At the N12-SX level, Pb5SnSe6 in P-3m1 shows a calculated smallest direct gap of 0.685 eV. At the DSH level, C₈H₂₆Al₂N₄ in No. 2 shows a calculated smallest direct gap of 7.289 eV.